Computed values

Bi3AsSe6 in R3m | GFN1-xTB (tight binding) | lowest zone-center optical phonon frequency (negative if imaginary) -113.5 1/cm